Calculated properties

crystal, theory, computed band gap [eV], experimental value
NaCl-type CeN, LAK, 0.0, "band gap 0 eV (a metal, no gap)"